Simulation summary

r2SCAN + T-matrix and Boltzmann transport run on β-SiC, Ge_Si defect, neutral, 1e20 defects/cm³ (remark: this method missed its lab check) finished: average phonon-defect relaxation rate 1/τ at 2 THz, mass mismatch only = 0.19 ns⁻¹, average phonon-defect relaxation rate 1/τ at 3 THz, mass mismatch only = 1.2 ns⁻¹, average phonon-defect relaxation rate 1/τ at 4 THz, mass mismatch only = 5.6 ns⁻¹, average phonon-defect relaxation rate 1/τ at 6 THz, mass mismatch only = 100 ns⁻¹, average phonon-defect relaxation rate 1/τ at 8 THz, mass mismatch only = 120 ns⁻¹, average phonon-defect relaxation rate 1/τ at 12 THz, mass mismatch only = 50 ns⁻¹
PBEsol (partly with r2SCAN force constants) + T-matrix and Boltzmann transport run on β-Ga2O3 (space group C2/m, monoclinic), F_O defect, threefold (two octahedral Ga neighbors) O site, charge +1, no free-carrier scattering, 1e20 defects/cm³ (remark: the same calculation in r2SCAN missed its lab check on dopants that give free carriers) finished: average phonon-defect relaxation rate 1/τ at 1.5 THz, mass mismatch only = 0.00079 ns⁻¹, average phonon-defect relaxation rate 1/τ at 2 THz, mass mismatch only = 0.0029 ns⁻¹, average phonon-defect relaxation rate 1/τ at 3 THz, mass mismatch only = 0.0096 ns⁻¹, average phonon-defect relaxation rate 1/τ at 4 THz, mass mismatch only = 0.089 ns⁻¹, average phonon-defect relaxation rate 1/τ at 6 THz, mass mismatch only = 0.44 ns⁻¹
r2SCAN + T-matrix and Boltzmann transport run on wurtzite AlN, W_Al defect, charge +1, 2 unpaired electrons, no free-carrier scattering, 1e20 defects/cm³ (remark: this method missed its lab check on dopants that give free carriers; leaves out scattering by the defect's spin or reorientation) finished: average phonon-defect relaxation rate 1/τ at 2 THz, mass mismatch only = 7.1 ns⁻¹, average phonon-defect relaxation rate 1/τ at 3 THz, mass mismatch only = 120 ns⁻¹, average phonon-defect relaxation rate 1/τ at 4 THz, mass mismatch only = 550 ns⁻¹, average phonon-defect relaxation rate 1/τ at 6 THz, mass mismatch only = 89 ns⁻¹, average phonon-defect relaxation rate 1/τ at 8 THz, mass mismatch only = 56 ns⁻¹, average phonon-defect relaxation rate 1/τ at 12 THz, mass mismatch only = 76 ns⁻¹
HSE06 (partly with r2SCAN force constants) + T-matrix and Boltzmann transport run on B1 MgO, Co_Mg defect, neutral, 3 unpaired electrons, 1e20 defects/cm³ (remark: the same calculation in r2SCAN missed its lab check; leaves out scattering by the defect's spin or reorientation) finished: average phonon-defect relaxation rate 1/τ at 2 THz, mass mismatch only = 0.22 ns⁻¹, average phonon-defect relaxation rate 1/τ at 3 THz, mass mismatch only = 1.5 ns⁻¹, average phonon-defect relaxation rate 1/τ at 4 THz, mass mismatch only = 8.2 ns⁻¹, average phonon-defect relaxation rate 1/τ at 6 THz, mass mismatch only = 150 ns⁻¹, average phonon-defect relaxation rate 1/τ at 8 THz, mass mismatch only = 40 ns⁻¹, average phonon-defect relaxation rate 1/τ at 12 THz, mass mismatch only = 18 ns⁻¹